Computed values

1. Mn$_2$Pt$_3$Ni$_3$ (P4mm), ε_[100] = +3%, uniaxial: vdW-DF-C09 electronic DOS in a window of about ±0.2 eV centered on the Fermi energy 1.044 states/eV per atom, DOS spin polarization near E$_F$ 14.53 %, highest spin magnetic moment among all atomic sites 3.567 μB
2. Rb$_2$Na$_2$PCl (R$\bar{3}$m): PET-OMat-S (machine-learned potential) C$_{11}$ 16.90 GPa, C$_{12}$ 7.92 GPa, C$_{13}$ 4.42 GPa, C$_{33}$ 13.59 GPa, C$_{44}$ -0.95 GPa
3. ZrTiN2 (P4/mmm), +1% uniaxial strain along [001]: PBE unit cell dimension a 3.141 Å, cell parameter along the c axis 4.474 Å, mass density 6.288 g/cc, average nearest-neighbor distance 2.221 Å, shortest bond length from Ti to its first coordination sphere 2.221 Å, maximum first-shell bond length around titanium 2.237 Å
4. Ba3SSe2 (P-6m2): PBE calculated minimum vertical band gap 2.249 eV
5. wurtzite AlP (P63mc): AM05 volume 20.7 Å3/atom
6. SiC$_7$ (P$\bar{4}$3m), ε$_{biax}$ = +2.4% in the (001) plane: MEAM (force field) strain-induced change in total energy 9.845 meV atom⁻¹, average of the two in-plane principal stresses (tension taken as positive) 10.60 GPa
7. FePO4 (Cmcm): PBEsol (remark: doubtful: it includes the strain energy of another functional's geometry) enthalpy of formation -1.86 eV/atom [observed: FePO4 (heterosite, Pnma): formation enthalpy -299.6 kcal/mol]
8. Li$_2$SbBiO$_6$ (R3): mBJ (remark: doubtful) hole effective mass (harmonic mean over directions) 3.711 m_0
9. Ni$_9$In$_3$C (P4/mmm): LDA electronic DOS in a window of about ±0.4 eV centered on the Fermi energy 0.778 states/eV per atom
10. MoReTe$_4$ (P$\bar{6}$m2), P = 3 GPa: r²SCAN+rVV10 (remark: doubtful) net magnetic moment μ 0.17 μB/atom
11. RuPdNi$_2$Si$_2$Ge$_2$ (Pm): PET-OMat-S (machine-learned potential) volume 14.0 Å3/atom
12. Ga$_4$C (R$\bar{3}$m), ε$_{biax}$ = -0.5% in the (0001) plane: r2SCAN unit cell dimension a 7.468 Å, cell parameter along the c axis 17.18 Å, mass density 5.240 g/cc, average nearest-neighbor distance 2.045 Å, shortest bond length from Ga to its first coordination sphere 2.093 Å, maximum first-shell bond length around gallium 2.647 Å